Simulation summary

r2SCAN meta-GGA run on SiS2-type BeCl2 finished: strongest Raman line above 50 cm⁻¹ = 335 cm⁻¹, scattering efficiency of the strongest Raman line above 50 cm⁻¹ = 57.7 10⁻⁹ per cm and steradian, scattering efficiency of all the Raman lines above 50 cm⁻¹, longitudinal ones aside = 116.6 10⁻⁹ per cm and steradian, share of the strongest Raman line in the area of all above 50 cm⁻¹, longitudinal ones aside = 50 %, highest vibration at Γ, without the longitudinal shift = 692 cm⁻¹
r2SCAN meta-GGA run on Ba1 Nb2 O6 (space group P-3) finished: strongest Raman line above 50 cm⁻¹ = 715 cm⁻¹, scattering efficiency of the strongest Raman line above 50 cm⁻¹ = 374.1 10⁻⁹ per cm and steradian, scattering efficiency of all the Raman lines above 50 cm⁻¹, longitudinal ones aside = 1321.0 10⁻⁹ per cm and steradian, share of the strongest Raman line in the area of all above 50 cm⁻¹, longitudinal ones aside = 28 %, highest vibration at Γ, without the longitudinal shift = 779 cm⁻¹
r²SCAN+D3 run on Br1 O1 Sb1 (space group Pnma) finished: strongest Raman line above 50 cm⁻¹ = 175 cm⁻¹, scattering efficiency of the strongest Raman line above 50 cm⁻¹ = 19780.4 10⁻⁹ per cm and steradian, scattering efficiency of all the Raman lines above 50 cm⁻¹, longitudinal ones aside = 24708.0 10⁻⁹ per cm and steradian, share of the strongest Raman line in the area of all above 50 cm⁻¹, longitudinal ones aside = 80 %, highest vibration at Γ, without the longitudinal shift = 638 cm⁻¹
r2SCAN meta-GGA run on Ag1 Au1 Cl6 Cs2 (space group I4/mmm) finished: strongest Raman line above 50 cm⁻¹ = 288 cm⁻¹, scattering efficiency of the strongest Raman line above 50 cm⁻¹ = 478454 10⁻⁹ per cm and steradian, scattering efficiency of all the Raman lines above 50 cm⁻¹, longitudinal ones aside = 707601 10⁻⁹ per cm and steradian, share of the strongest Raman line in the area of all above 50 cm⁻¹, longitudinal ones aside = 68 %, highest vibration at Γ, without the longitudinal shift = 321 cm⁻¹
r2SCAN meta-GGA run on Ge3 Si1 (space group I-42d) finished: strongest Raman line above 50 cm⁻¹ = 399 cm⁻¹, scattering efficiency of the strongest Raman line above 50 cm⁻¹ = 8217.9 10⁻⁹ per cm and steradian, scattering efficiency of all the Raman lines above 50 cm⁻¹, longitudinal ones aside = 28165.8 10⁻⁹ per cm and steradian, share of the strongest Raman line in the area of all above 50 cm⁻¹, longitudinal ones aside = 29 %, highest vibration at Γ, without the longitudinal shift = 399 cm⁻¹
DFT (PBEsol) run on Cl5 Pb2 Rb1 (space group I4/mcm) finished: strongest Raman line above 50 cm⁻¹ = 200 cm⁻¹, scattering efficiency of the strongest Raman line above 50 cm⁻¹ = 456.8 10⁻⁹ per cm and steradian, scattering efficiency of all the Raman lines above 50 cm⁻¹, longitudinal ones aside = 1133.8 10⁻⁹ per cm and steradian, share of the strongest Raman line in the area of all above 50 cm⁻¹, longitudinal ones aside = 40 %, highest vibration at Γ, without the longitudinal shift = 216 cm⁻¹
DFT (PBEsol) run on Cs2 Pd1 Se2 (space group Immm) finished: strongest Raman line above 50 cm⁻¹ = 192 cm⁻¹, scattering efficiency of the strongest Raman line above 50 cm⁻¹ = 866.9 10⁻⁹ per cm and steradian, scattering efficiency of all the Raman lines above 50 cm⁻¹, longitudinal ones aside = 2189.5 10⁻⁹ per cm and steradian, share of the strongest Raman line in the spectrum's area = 40 %, highest vibration at Γ, without the longitudinal shift = 232 cm⁻¹
r²SCAN+U run on Co1 Ga1 La2 O6 (space group R-3) finished: strongest Raman line above 50 cm⁻¹ = 537 cm⁻¹, scattering efficiency of the strongest Raman line above 50 cm⁻¹ = 303.7 10⁻⁹ per cm and steradian, scattering efficiency of all the Raman lines above 50 cm⁻¹, longitudinal ones aside = 1186.5 10⁻⁹ per cm and steradian, share of the strongest Raman line in the area of all above 50 cm⁻¹, longitudinal ones aside = 26 %, highest vibration at Γ, without the longitudinal shift = 732 cm⁻¹
r2SCAN meta-GGA run on Cl2 Xe1 (space group Ibam) finished: strongest Raman line above 50 cm⁻¹ = 501 cm⁻¹, scattering efficiency of the strongest Raman line above 50 cm⁻¹ = 2349.0 10⁻⁹ per cm and steradian, scattering efficiency of all the Raman lines above 50 cm⁻¹, longitudinal ones aside = 4431.5 10⁻⁹ per cm and steradian, share of the strongest Raman line in the area of all above 50 cm⁻¹, longitudinal ones aside = 53 %, highest vibration at Γ, without the longitudinal shift = 501 cm⁻¹
r2SCAN meta-GGA run on N3 Na1 (space group I4/mcm) finished: strongest Raman line above 50 cm⁻¹ = 150 cm⁻¹, scattering efficiency of the strongest Raman line above 50 cm⁻¹ = 404.9 10⁻⁹ per cm and steradian, scattering efficiency of all the Raman lines above 50 cm⁻¹, longitudinal ones aside = 879.9 10⁻⁹ per cm and steradian, share of the strongest Raman line in the area of all above 50 cm⁻¹, longitudinal ones aside = 46 %, highest vibration at Γ, without the longitudinal shift = 2127 cm⁻¹
DFT (PBEsol) run on Cs2 Pd1 Te2 (space group Immm) finished: strongest Raman line above 50 cm⁻¹ = 146 cm⁻¹, scattering efficiency of the strongest Raman line above 50 cm⁻¹ = 1675.1 10⁻⁹ per cm and steradian, scattering efficiency of all the Raman lines above 50 cm⁻¹, longitudinal ones aside = 3247.5 10⁻⁹ per cm and steradian, share of the strongest Raman line in the spectrum's area = 52 %, highest vibration at Γ, without the longitudinal shift = 200 cm⁻¹